1. Cu diffusion along the coincidence interface of Rh(111) with β-Si3N4(0001), 25:3 surface unit cells, twist angle 30°, in-plane strain in Si3N4 of 2% and 2%: DFT-PBEsol (remark: the same calculation in r2SCAN missed its lab check; an idealized interface) migration barrier of the pair of substitutional Cu and a vacancy on Rh sites (along [-101]) 2.21 eV, migration barrier of the pair of substitutional Cu and a vacancy on Rh sites (along [1-21]) 2.21 eV, migration barrier of the Cu interstitial or interstitialcy (along [-101]) 2.40 eV, migration barrier of the Cu interstitial or interstitialcy (along [1-21]) 2.40 eV